{"formula": "Ba2GeS4", "sg": "#11", "xc": "r2SCAN+rVV10", "theoretical electronic band gap [eV]": 2.8}
{"formula": "V4InGaN2", "sg": "P-6m2", "xc": "DFT-r2SCAN", "ρλ product along the least favorable axis [×10⁻¹⁶ Ω m²]": 170}
{"formula": "SrNi6Ga12", "sg": "#166", "xc": "DFT-r2SCAN", "real part of the dielectric function at 633 nm": -6.2, "imaginary part of the dielectric function at 633 nm": 27}
{"formula": "CrIr2Pt", "sg": "#123", "xc": "DFT-r2SCAN", "mean Cr Bader volume [Å³]": 8.9, "mean Ir Bader volume [Å³]": 15.7, "mean Pt Bader volume [Å³]": 15.8}
{"formula": "Tl2PaBr4Cl2", "sg": "#12", "xc": "r2SCAN+rVV10", "m_e* along b [m_e]": 4.7, "electron effective mass at 6° from [10−1] [m_e]": 5.8, "effective mass of electrons at an angle of 25° to the normal of the ab plane [m_e]": 12}
{"formula": "KPbLaCl6", "sg": "P42nm", "xc": "r2SCAN+rVV10", "per-atom electron population of the occupied La(4f) states": 0.2, "barycentre of the filled part of the La 4f band referenced to the valence band edge E_v [eV]": -1.08, "per-atom electron population of the occupied Cl(3p) states": 5.5, "barycentre of the filled part of the Cl 3p band referenced to the valence band edge E_v [eV]": -1.36}
{"formula": "CaAgBi", "sg": "#189", "xc": "r2SCAN+rVV10", "D(E_F) with spin-orbit interaction [per eV per atom]": 0.01}
{"formula": "C12H13BN8", "sg": "#4", "xc": "r2SCAN+rVV10", "bulk modulus B_0 [GPa]": 14}
{"formula": "Rh3GeBi2", "sg": "#36", "xc": "DFT-r2SCAN", "ΔE_f [eV per atom]": -0.3}
{"formula": "BaPdSb", "sg": "#187", "xc": "r2SCAN+rVV10", "ħω_p (intraband, unscreened) [eV]": 4.19, "minimum Drude plasma frequency over polarization directions [eV]": 1.50, "lowest-energy plasmon [eV]": 1.58, "optical transparency window width ΔE above the plasmon [eV]": 0.00, "plasmonic FOM (−Re ε/Im ε) at 633 nm": 0.15, "solar energy absorption of an opaque layer [%]": 51}
{"formula": "VBeH", "sg": "Cmcm", "xc": "DFT-r2SCAN", "absolute value of the nuclear quadrupole coupling constant of beryllium [MHz]": 0.125, "highest-frequency Be NQR line [MHz]": 0.069, "zz component of the H electric-field-gradient tensor in its principal axis system [×10²¹ V/m²]": 0.32, "H-site field-gradient asymmetry parameter": 0.91, "absolute value of the nuclear quadrupole coupling constant of hydrogen [MHz]": 0.022, "highest-frequency H NQR line [MHz]": 0.022}
{"formula": "Y3Al4Si2", "sg": "#189", "xc": "DFT-r2SCAN", "density of states at the Fermi level [per eV per atom]": 0.39}
{"formula": "BaAuInGa2", "sg": "#44", "xc": "DFT-r2SCAN", "spectral position of the reflectivity minimum [nm]": 470, "minimum reflectance of the dip [%]": 52}
{"formula": "Fr5AgO2Te", "sg": "P4/mmm", "xc": "r2SCAN+rVV10", "per-atom electron population of the occupied Te(5p) states": 5.3, "barycentre of the filled part of the Te 5p band referenced to the valence band edge E_v [eV]": -1.14}
{"formula": "MnFeIr2", "sg": "#123", "xc": "DFT-r2SCAN", "plasma frequency ω_p [eV]": 4.50, "v_F,rms [×10⁵ m/s]": 5.01, "interconnect figure of merit ρλ [×10⁻¹⁶ Ω m²]": 13.3, "minimum plasma energy ħω_p [eV]": 3.92, "maximum Drude plasma frequency [eV]": 4.76, "ρλ product along the best axis [×10⁻¹⁶ Ω m²]": 11.9}
{"formula": "C33H34BLiN2O6", "sg": "#1", "xc": "r2SCAN+rVV10", "V/N [Å³ per atom]": 9}